Computed values

Q: What does r2SCAN+rVV10 give for a PbYBiZrO6(110) slab (space group P4bm)?
A: The ionization energy is 4.27 eV.

Q: What does r2SCAN give for a Li2BeF4(010) slab (space group Cmcm)?
A: The ionization energy is 9.84 eV.

Task: estimate the r2SCAN result for a Sr7Ca4W2Re2O24(001) slab (space group I4_1/a).
Answer: ionization energy 3.99 eV

Q: What does r2SCAN give for a Cs8Ta6O19(101) slab (space group I4/m)?
A: The ionization energy is 4.11 eV.